DFT results

We ran r²SCAN on an In atom (bonded to 4 O and 1 H; to 4 O without the defect; 1.98 Å from the defect) at interstitial H (charge -1; as H on metal; nearest metals Zn at 1.6 Å, In at 2.0 Å, Zn at 3.2 Å, Zn at 3.3 Å and In at 3.7 Å) in amorphous InGaZnO4 of low density (5.53 g/cm³) (remark: not checked against measurements; a learned potential made the glass; usually not the lowest form at this charge; without the cell's charged background, about 0.2 eV higher per unit of positive charge; with the core hole its sign may differ) and found that its In 1s XPS binding energy shift (initial-state approximation) referenced to the mean of all In sites in the defect-free film is -0.11 eV and its In 1s BE shift (initial state only, same atom, defective minus pristine) is -0.31 eV.